First-principles data

TiN(001)/monoclinic HfO₂(010)/TiN(001) capacitor, O atom (bonded to 2 Hf at 1.99 to 2.01 Å and 1 Ti at 2.36 Å; 2.0 Å from the defect's centre; 2.3 Å into the monoclinic HfO2(010) from the electrode's outer plane) at an O vacancy (4.2 Å into the monoclinic HfO2(010) from the electrode's outer plane) in a stack by LAK ΔSCF on r²SCAN geometries (remark: atoms' shifts narrowly missed their lab check; one small model of the interface; the stack has a lower, rebuilt form; atoms move off their sites; the shift's zero is unsure by a few tenths of an eV) → core-level O 1s binding-energy shift (relative to the mean line 3 to 5.5 Å from the metal in the monoclinic HfO2(010) without the defect) -0.29 eV